Compound & Symmetry & Case & Theory & Result \\
\hline
Sc$_{3}$Se$_{2}$S$_{2}$ & No. 12 & +2% biaxial strain in the (001) plane & HISS+SOC & density of states N(E) averaged over approximately E$_{F}$ ± 0.2 eV 0.226 states/eV per atom; ΔE vs. the undeformed cell 8.158 meV per atom; mean biaxial stress (tension positive) 2.970 GPa \\
LaRu$_{2}$Al$_{2}$B & No. 123 & - & DFT-r2SCAN & density of states N(E) averaged over approximately E$_{F}$ ± 0.2 eV 0.341 states/eV per atom; intraband plasma frequency ω$_{p}$ (isotropic average) 3.057 eV; ab-plane unscreened plasma frequency 2.734 eV; c-axis unscreened plasma energy 3.616 eV; orientation-averaged ρλ product 23.95 10⁻¹⁶ Ω m²; ab-plane ρ × λ 27.64 10⁻¹⁶ Ω m² \\